First-principles data

Calculations on the reaction Al* + 3 F* + 2 SiBr4(g) → Al vacancy + AlFBr2(g) + 2 SiFBr3(g) at a top Al atom (originally bonded to 2 O and 2 F) on amorphous-phase Al2O3, θ(F) = 7.2 nm⁻² (1.11 nm^2 surface supercell) with HSE06-D3(BJ)//r2SCAN+rVV10 (remark: r2SCAN+rVV10 missed its lab check on which materials etch; one patch of a glass that a learned potential made; the surface is metastable, as it has a lower form) yield a ΔE_rxn per atom removed (overall reaction) of 2.67 eV.